With PET-MAD-S 1.6 (machine-learned potential), we obtain for neutral Hg on the Cd site (Hg_{Cd}) (site 3 of 3) in monoclinic HgCd3Se2Te2 in Pm (32-atom cell, from the pure elements) a formation energy E_f of 0.81 eV.

With HSE06 hybrid DFT, we obtain for a neutral Zr vacancy (V_{Zr}) in tetragonal Ga6ZrMg in P4/mmm (32-atom cell, from the pure elements) (remark: doubtful: it includes the strain energy of another functional's geometry) a formation energy E_f of 2.47 eV.

With r2SCAN meta-GGA, we obtain for neutral Co on the Si site (Co_{Si}) in ThCr2Si2-type Co2LaSi2 (25-atom cell, from the pure elements) a formation energy E_f of 2.60 eV.

Calculations on a neutral Sc vacancy (V_{Sc}) in tetragonal AgScSe2 in P-42_1m (32-atom cell, from the pure elements) with AM05 (remark: doubtful: it includes the strain energy of another functional's geometry) yield a formation energy E_f of 5.50 eV.

Calculations on a neutral Y vacancy (V_{Y}) (next to 6 S) in trigonal Y2Cs2S3Te in P3m1 (32-atom cell, from the pure elements) with r2SCAN meta-GGA yield a formation energy E_f of 9.84 eV.

Calculations on a neutral Mo vacancy (V_{Mo}) (next to 6 Mo and 2 W) in orthorhombic Mo3W5 in Pmm2 (32-atom cell, W-rich) with DFT (PBEsol) yield a formation energy E_f of 3.38 eV.

Calculations on a neutral Ga vacancy (V_{Ga}) (site 2 of 4) in monoclinic AlGa4AsSb4 in Cm (30-atom cell, from the pure elements) with HSE06 hybrid DFT (remark: doubtful: it includes the strain energy of another functional's geometry) yield a formation energy E_f of 3.28 eV.

Calculations on a neutral Na vacancy (V_{Na}) in rhombohedral BiTlNaCs in R3m (32-atom cell, from the pure elements) with HSE06 hybrid DFT (remark: doubtful: it includes the strain energy of another functional's geometry) yield a formation energy E_f of 1.17 eV.